First-principles data

Cd2TeS (P-4m2)
functional: Stillinger-Weber (force field)
highest Γ-point phonon frequency of the simulation cell: 362.5 cm⁻¹
formation energy referenced to the F4̄3m phases of CdS and CdTe: 37.15 meV per atom

MnVO₃ (R3c)
functional: CHGNet 0.3.0 (machine-learned potential)
highest Γ-point phonon frequency of the simulation cell: 493.0 cm⁻¹

ilmenite-type MgSnO₃ (R3̄)
functional: PBEsol
highest Γ-point phonon frequency of the simulation cell: 614.4 cm⁻¹

Y₃Ga₂InN₆ (Cm)
functional: MACE-MPA-0 (machine-learned potential)
highest Γ-point phonon frequency of the simulation cell: 553.2 cm⁻¹

chalcopyrite AgGaSe₂ (I4̄2d)
functional: MACE-MPA-0 (machine-learned potential)
highest Γ-point phonon frequency of the simulation cell: 215.1 cm⁻¹

YSc3AlN5 (Cm)
functional: SevenNet-0 (machine-learned potential)
highest Γ-point phonon frequency of the simulation cell: 590.9 cm⁻¹

SrMgAlTaO₆ (F4̄3m)
functional: MACE-MPA-0 (machine-learned potential)
highest Γ-point phonon frequency of the simulation cell: 869.1 cm⁻¹

Sn₃PbTe₄ (Pm3̄m)
functional: r2SCAN+rVV10
highest Γ-point phonon frequency of the simulation cell: 90.74 cm⁻¹

Zr₂PbSiO₈ (I4̄m2)
functional: PBEsol
highest Γ-point phonon frequency of the simulation cell: 911.8 cm⁻¹

Ca₄TeSe₃ (Pm3̄m)
functional: PBEsol
highest Γ-point phonon frequency of the simulation cell: 235.3 cm⁻¹
formation energy referenced to the Fm3̄m phases of CaSe and CaTe: 36.40 meV per atom

SiGe2N4 (I-42d)
functional: PBEsol
highest Γ-point phonon frequency of the simulation cell: 891.9 cm⁻¹
formation energy referenced to the I4̄3d phases of Si₃N₄ and Ge₃N₄: -4.251 meV per atom

BaPbCaWO₆ (I4̄)
functional: MACE-MPA-0 (machine-learned potential)
highest Γ-point phonon frequency of the simulation cell: 768.2 cm⁻¹

ScLa2FeO6 (R-3)
functional: CHGNet 0.3.0 (machine-learned potential)
remark: not the ground state
highest Γ-point phonon frequency of the simulation cell: 707.0 cm⁻¹

Zn₆Se₃TeS₂ (P2)
functional: Stillinger-Weber (force field)
remark: doubtful: it relaxed to a cell whose proportions differ from the given one's by over 8%
highest Γ-point phonon frequency of the simulation cell: 414.6 cm⁻¹
formation energy referenced to the P2 phases of Zn₂SeTe and Zn₂SeS: 2.489 meV per atom

GeSc₂SeTe₂S (Imm2)
functional: PET-OMAD-S (machine-learned potential)
highest Γ-point phonon frequency of the simulation cell: 260.3 cm⁻¹

Zr₂GeSi₃N₈ (Pm)
functional: PET-MAD-S 1.6 (machine-learned potential)
highest Γ-point phonon frequency of the simulation cell: 1036 cm⁻¹

HfZrSi₂O₈ (I4̄m2)
functional: MACE-MPA-0+D3(BJ) (machine-learned potential)
highest Γ-point phonon frequency of the simulation cell: 978.7 cm⁻¹
formation energy referenced to the I41/amd phases of HfSiO₄ and ZrSiO₄: 0.395 meV per atom

Rb₂PtC₂ (P3̄m1)
functional: PBEsol
highest Γ-point phonon frequency of the simulation cell: 1810 cm⁻¹

PbZrO₃ (P4mm)
functional: PBE
highest Γ-point phonon frequency of the simulation cell: 774.3 cm⁻¹

InBiSb₆Te₁₂ (Pm)
functional: PBE+D3
highest Γ-point phonon frequency of the simulation cell: 166.0 cm⁻¹
formation energy referenced to the R3m phases of BiSb₃Te₆ and InSb₃Te₆: -0.478 meV per atom

B1 BaSe
functional: r2SCAN
highest Γ-point phonon frequency of the simulation cell: 117.4 cm⁻¹

HfGeSi4N8 (Pm)
functional: PET-OMat-S (machine-learned potential)
highest Γ-point phonon frequency of the simulation cell: 1053 cm⁻¹

Na2LiN3C3O3 (Cm)
functional: MACE-MPA-0+D3(BJ) (machine-learned potential)
highest Γ-point phonon frequency of the simulation cell: 2256 cm⁻¹

K2NO8I (I-4m2)
functional: MACE-MPA-0 (machine-learned potential)
highest Γ-point phonon frequency of the simulation cell: 817.5 cm⁻¹

TaS₂, 2D form
functional: r2SCAN
highest Γ-point phonon frequency of the simulation cell: 398.4 cm⁻¹

Au₂AlGa₃ (Pn3̄m)
functional: PBE
highest Γ-point phonon frequency of the simulation cell: 222.6 cm⁻¹
formation energy referenced to the Fm3̄m phases of AuGa₂ and AuAl₂: 20.28 meV per atom

NaLiC₂ (Imm2)
functional: PBEsol
highest Γ-point phonon frequency of the simulation cell: 1880 cm⁻¹
formation energy referenced to the Immm phases of LiC and NaC: 64.59 meV per atom

ZnCd₃Te₄ (P4̄3m)
functional: PET-MAD-S 1.6 (machine-learned potential)
highest Γ-point phonon frequency of the simulation cell: 164.5 cm⁻¹
formation energy referenced to the F4̄3m phases of CdTe and ZnTe: 5.321 meV per atom

zinc-blende GeC (F-43m)
functional: RPBE
highest Γ-point phonon frequency of the simulation cell: 726.4 cm⁻¹
ΔE_mix vs. Fd3̄m C and Fd3̄m Ge: 460.3 meV per atom

Mo₂CuNiAl₈ (P4/mmm)
functional: EAM (force field)
highest Γ-point phonon frequency of the simulation cell: 297.7 cm⁻¹
formation energy referenced to the I4/mmm phases of MoCuAl₄ and MoNiAl₄: -0.207 meV per atom

rock salt ScN (Fm3̄m)
functional: LDA
highest Γ-point phonon frequency of the simulation cell: 550.6 cm⁻¹

K₂SeS₂ (Cmc2₁)
functional: r2SCAN+D3(BJ)
highest Γ-point phonon frequency of the simulation cell: 377.0 cm⁻¹
formation energy referenced to the Cmc21 phases of K₂S₃ and K₂Se₃: -6.258 meV per atom